Computed values

compound & space group & system & method & remark & result \\
\hline
Mo2VTe6 & C2/m & - & MGGAC & - & density of electronic states g(E) within roughly 0.2 eV on either side of the Fermi level 0.368 states/eV per atom; near-EF spin polarization 23.66 %; largest on-site spin moment 1.879 μB \\
RuPt8 & I4/mmm & - & DFT-PBEsol & - & density of electronic states g(E) within roughly 0.2 eV on either side of the Fermi level 1.796 states/eV per atom \\
Ti2Co & I4/mmm & -1.2% uniaxial strain along [110] & LDA (VWN) & - & density of electronic states g(E) within roughly 0.2 eV on either side of the Fermi level 0.931 states/eV per atom; ⟨vF⟩ 2.593 10⁵ m/s; largest on-site spin moment 0.000 μB \\
Fe3Al2B2 & Cmmm & - & DFT-PBEsol & - & density of electronic states g(E) within roughly 0.2 eV on either side of the Fermi level 0.626 states/eV per atom; near-EF spin polarization 11.39 %; largest on-site spin moment 1.003 μB \\
Hf2Ti4NiSb & Pm & - & SG4 & - & density of electronic states g(E) within roughly 0.2 eV on either side of the Fermi level 0.972 states/eV per atom \\
CaPtN & P42/mmc & - & DFT-PBEsol & - & density of electronic states g(E) within roughly 0.2 eV on either side of the Fermi level 0.289 states/eV per atom; Hill-averaged shear modulus GH 52.03 GPa; Young's modulus (Voigt–Reuss–Hill average) 136.1 GPa; C11 359.4 GPa; C12 97.87 GPa; C13 49.92 GPa \\
Nb4W5 & P-3m1 & - & DFT-PBEsol & - & density of electronic states g(E) within roughly 0.2 eV on either side of the Fermi level 0.517 states/eV per atom; Hill-averaged shear modulus GH 99.98 GPa; Young's modulus (Voigt–Reuss–Hill average) 265.4 GPa; C11 385.4 GPa; C12 193.3 GPa; C13 192.5 GPa \\
ordered SnSi0.5Ge2.5C & Cm & +2% biaxial strain in the (001) plane & DFT-PBEsol & - & density of electronic states g(E) within roughly 0.2 eV on either side of the Fermi level 0.074 states/eV per atom; E_strain 6.715 meV atom⁻¹; average of the two in-plane principal stresses (tension taken as positive) 2.884 GPa \\
ZrPd8 & I4/mmm & at 8 GPa & DFT-r2SCAN & - & density of electronic states g(E) within roughly 0.2 eV on either side of the Fermi level 0.850 states/eV per atom \\
Rb2Cd2SbBi & P4mm & on the lattice of Rb2Cd2AsBi & DFT-r2SCAN & - & density of electronic states g(E) within roughly 0.2 eV on either side of the Fermi level 0.068 states/eV per atom; Hill-averaged shear modulus GH 11.96 GPa; Young's modulus (Voigt–Reuss–Hill average) 31.86 GPa; C11 60.03 GPa; C12 17.10 GPa; C13 20.96 GPa \\
Ru2B3 & P63/mmc & at 15 GPa & DFT-PBEsol & - & density of electronic states g(E) within roughly 0.2 eV on either side of the Fermi level 0.187 states/eV per atom \\
ordered Zr2Te2.5S0.5 & C2/m & +1.5% biaxial strain in the (010) plane & DFT (LDA) & doubtful & density of electronic states g(E) within roughly 0.2 eV on either side of the Fermi level 0.361 states/eV per atom \\